Simulation summary

[harmonic transition-state theory on RPBE//rev-vdW-DF2] the reaction MoH2Cp2* + H* → MoH2(Cp)* + CpH* on Mo(110) precovered with 11.4 H per nm², 1.75 nm² cell (remark: an adsorbed state may be short-lived; the barrier may be far too high, as the path may not begin at the reactant's lowest pose; the barrier may be too low, as DFT didn't follow the whole path; DFT didn't follow the whole path; may be too fast, as any rise to the separated fragments isn't counted): log10 of the forward rate coefficient in s⁻¹ per surface site at 200 °C, for unit coverages of the reactants = -5.3, log10 of the forward rate coefficient in s⁻¹ per surface site at 300 °C, for unit coverages of the reactants = -2.1, log10 of the forward rate coefficient in s⁻¹ per surface site at 400 °C, for unit coverages of the reactants = 0.2
[harmonic transition-state theory on optB88-vdW//rev-vdW-DF2] step with initial state CH* and final state C* + H* on Rh (211) (remark: the same calculation in rev-vdW-DF2 missed its lab check on barriers): log10 of the forward rate constant in s⁻¹ at 200 °C = 5.8, log10 of the forward rate constant in s⁻¹ at 300 °C = 7.1, log10 of the forward rate constant in s⁻¹ at 400 °C = 8.0, log10 of the reverse reaction rate per site in s⁻¹ at unit coverages and 300 °C = 5.4
[harmonic transition-state theory on rev-vdW-DF2] SiHOH* dissociation into OH* and SiH* on Ru(10-11) (remark: this method missed its lab check on barriers): log10 of the forward rate constant in s⁻¹ at 200 °C = 4.5, log10 of the forward rate constant in s⁻¹ at 300 °C = 5.8, log10 of the forward rate constant in s⁻¹ at 400 °C = 6.8, log10 of the reverse reaction rate per site in s⁻¹ at unit coverages and 300 °C = 5.6